ordered InP0.5As0.5 (#156)
functional: DFT (LDA)
volume: 26.2 Å³ per atom

MgZnSiGeO6 (R3)
functional: DFT-PBE
volume: 9.8 Å³ per atom

(110) chalcopyrite CuGaS2 surface, 5.7 Å thin film
functional: DFT-PBE
surface energy: 0.41 J/m²

Al2GaP2As (Imm2), (010) surface, 5.9 Å film
functional: DFT-PBE
ionization energy: 5.39 eV

ordered Sn0.5Si0.5O2 (#3)
functional: DFT-PBE
formation energy: -2.03 eV per atom

(010) Si4C3Ge surface (#8), 4.8 Å thin film
functional: CHGNet 0.3.0 (machine-learned potential)
surface energy: 1.30 J/m²

(11-20) Li2GeWO6 surface (#148), 10.1 Å thin film
functional: HSE06@PBE
calculated smallest direct gap: 3.983 eV

Sn3Si2CGe4 (#44)
functional: DFT-PBEsol
formation energy: 0.18 eV per atom